DFT results

Er₂O₂(CN₂) (space group P-3m1, no. 164) by r²SCAN => elastic constant (C11) 206 GPa, elastic constant (C12) 102 GPa, elastic constant (C13) 95.4 GPa, elastic constant (C33) 268 GPa, elastic constant (C44) 9.4 GPa, elastic constant (C14) -3.6 GPa
PdAu₃Zn (space group P-1, no. 2) by r²SCAN => elastic constant (C44) 20.5 GPa, elastic constant (C55) 30.0 GPa, elastic constant (C66) 21.8 GPa, elastic constant (C14) -1.3 GPa, elastic constant (C15) 10.1 GPa, elastic constant (C16) -11.3 GPa
CoPdGe2 (space group Pmc21) by r²SCAN => elastic constant (C44) 106 GPa, elastic constant (C55) 102 GPa, elastic constant (C66) 84.9 GPa
Er₃Pt₄ (space group R-3, no. 148) by r²SCAN => elastic constant (C11) 166 GPa, elastic constant (C12) 112 GPa, elastic constant (C13) 103 GPa, elastic constant (C33) 217 GPa, elastic constant (C44) 36.5 GPa, elastic constant (C14) 2.0 GPa
ZrAu₉ (space group C2/m, no. 12) by r²SCAN => elastic constant (C44) 32.4 GPa, elastic constant (C55) 23.0 GPa, elastic constant (C66) 48.4 GPa, elastic constant (C15) -2.5 GPa, elastic constant (C25) 1.0 GPa, elastic constant (C35) 13.4 GPa
MoSbO₅ (space group P2₁/c, no. 14) by r²SCAN+U => elastic constant (C46) 7.0 GPa
YScTi₂Ge₂ (space group P4mm, no. 99) by r²SCAN => elastic constant (C11) 154 GPa, elastic constant (C12) 86.5 GPa, elastic constant (C13) 48.8 GPa, elastic constant (C33) 193 GPa, elastic constant (C44) 60.0 GPa, elastic constant (C66) 97.7 GPa
wilkmanite (trinickel tetraselenide) by r²SCAN => elastic constant (C44) 36.5 GPa, elastic constant (C55) 33.7 GPa, elastic constant (C66) 35.6 GPa, elastic constant (C15) -6.9 GPa, elastic constant (C25) -1.0 GPa, elastic constant (C35) -10.6 GPa
AuSeO₃ (space group P-1, no. 2) by r²SCAN+rVV10 => elastic constant (C44) 17.2 GPa, elastic constant (C55) 20.4 GPa, elastic constant (C66) 13.0 GPa, elastic constant (C14) 10.1 GPa, elastic constant (C15) -6.5 GPa, elastic constant (C16) -2.6 GPa
NiPt (space group Cm, no. 8) by r²SCAN => elastic constant (C46) -22.2 GPa
CuCd₂InSe₄ (space group Cm, no. 8) by r²SCAN+rVV10 => elastic constant (C46) -0.8 GPa
LaY₃Au₂ (space group Pmc2₁, no. 26) by r²SCAN => elastic constant (C44) 10.5 GPa, elastic constant (C55) 28.0 GPa, elastic constant (C66) 32.0 GPa
PdCuAu₄ (space group C2/m, no. 12) by r²SCAN (remark: elastically unstable) => elastic constant (C44) 12.6 GPa, elastic constant (C55) 38.8 GPa, elastic constant (C66) 18.6 GPa, elastic constant (C15) -5.4 GPa, elastic constant (C25) 34.4 GPa, elastic constant (C35) -1.3 GPa
ordered BaAu₂Ge₁.₅Si₀.₅ (space group P-4m2, no. 115) by r²SCAN => elastic constant (C11) 120 GPa, elastic constant (C12) 45.7 GPa, elastic constant (C13) 58.8 GPa, elastic constant (C33) 113 GPa, elastic constant (C44) 41.5 GPa, elastic constant (C66) 26.4 GPa
rhodium sulfate (Rh₂(SO₄)₃) (space group R-3, no. 148) by r²SCAN => elastic constant (C15) 8.5 GPa
C₁₃H₁₁NSSe (space group P-1, no. 2) by r²SCAN+rVV10 => elastic constant (C11) 17.1 GPa, elastic constant (C12) 7.6 GPa, elastic constant (C13) 8.9 GPa, elastic constant (C22) 17.7 GPa, elastic constant (C23) 13.0 GPa, elastic constant (C33) 27.6 GPa
CoNb4C2S4 (space group P2/m) by r²SCAN => elastic constant (C46) -20.3 GPa
barium indate (Ba₂In₂O₅) (space group C2/m, no. 12) by r²SCAN => elastic constant (C11) 142 GPa, elastic constant (C12) 73.1 GPa, elastic constant (C13) 36.0 GPa, elastic constant (C22) 185 GPa, elastic constant (C23) 86.0 GPa, elastic constant (C33) 104 GPa
Nb₂Se₉ (space group P-1, no. 2) by r²SCAN+rVV10 => elastic constant (C24) 7.9 GPa, elastic constant (C25) 5.2 GPa, elastic constant (C26) 6.8 GPa, elastic constant (C34) 10.4 GPa, elastic constant (C35) 9.7 GPa, elastic constant (C36) 6.0 GPa
SrAg₁₂ (space group I4/mmm, no. 139) by r²SCAN => elastic constant (C11) 135 GPa, elastic constant (C12) 47.4 GPa, elastic constant (C13) 65.3 GPa, elastic constant (C33) 120 GPa, elastic constant (C44) 19.8 GPa, elastic constant (C66) 13.3 GPa
Mg₅AuIn₄ (space group P4/mmm, no. 123) by r²SCAN => elastic constant (C11) 73.9 GPa, elastic constant (C12) 31.2 GPa, elastic constant (C13) 47.6 GPa, elastic constant (C33) 61.0 GPa, elastic constant (C44) 15.6 GPa, elastic constant (C66) 28.9 GPa
Sc₃CrMn₈ (space group P1, no. 1) by r²SCAN => elastic constant (C44) 48.4 GPa, elastic constant (C55) 56.4 GPa, elastic constant (C66) 52.2 GPa, elastic constant (C14) 2.8 GPa, elastic constant (C15) 4.7 GPa, elastic constant (C16) 1.3 GPa
BaCu₂(AsO₄)₂ (space group P2₁/c, no. 14) by r²SCAN => elastic constant (C44) 30.6 GPa, elastic constant (C55) 32.3 GPa, elastic constant (C66) 44.5 GPa, elastic constant (C15) -7.7 GPa, elastic constant (C25) 16.7 GPa, elastic constant (C35) -17.2 GPa
Ta₂Fe₃Al (space group P6₃/mmc, no. 194) by r²SCAN => elastic constant (C11) 387 GPa, elastic constant (C12) 102 GPa, elastic constant (C13) 90.8 GPa, elastic constant (C33) 356 GPa, elastic constant (C44) 77.6 GPa
bis(hydrazine)manganese(II) chloride (MnN₄H₈Cl₂) (space group C2/m, no. 12) by r²SCAN+rVV10 => elastic constant (C44) 14.7 GPa, elastic constant (C55) 14.0 GPa, elastic constant (C66) 14.9 GPa, elastic constant (C15) -4.0 GPa, elastic constant (C25) 2.0 GPa, elastic constant (C35) -9.5 GPa
YOs₂Si₂ (space group I4/mmm, no. 139) by r²SCAN => elastic constant (C11) 302 GPa, elastic constant (C12) 104 GPa, elastic constant (C13) 128 GPa, elastic constant (C33) 262 GPa, elastic constant (C44) 90.8 GPa, elastic constant (C66) 119 GPa
LiNiH3 (space group Pm-3m) by r²SCAN => elastic constant (C11) 214 GPa, elastic constant (C12) 39.3 GPa, elastic constant (C44) 52.8 GPa
Ba₂Sr₆IrPt (space group Fm-3m, no. 225) by r²SCAN => elastic constant (C11) 46.1 GPa, elastic constant (C12) 11.2 GPa, elastic constant (C44) 10.5 GPa
Ge₃F₈ (space group P2₁/c, no. 14) by r²SCAN+rVV10 => elastic constant (C44) 24.7 GPa, elastic constant (C55) 19.5 GPa, elastic constant (C66) 14.5 GPa, elastic constant (C15) 0.6 GPa, elastic constant (C25) 0.5 GPa, elastic constant (C35) 8.6 GPa
YMgRh (space group Pnma, no. 62) by r²SCAN => elastic constant (C44) 39.8 GPa, elastic constant (C55) 30.6 GPa, elastic constant (C66) 37.2 GPa
Ba₃Ni₂Sb₄ (space group C2/m, no. 12) by r²SCAN+rVV10 => elastic constant (C46) 6.2 GPa
IrPd₂Al₂ (space group Cmmm, no. 65) by r²SCAN (remark: elastically unstable) => elastic constant (C11) 324 GPa, elastic constant (C12) 142 GPa, elastic constant (C13) 105 GPa, elastic constant (C22) 289 GPa, elastic constant (C23) 113 GPa, elastic constant (C33) 314 GPa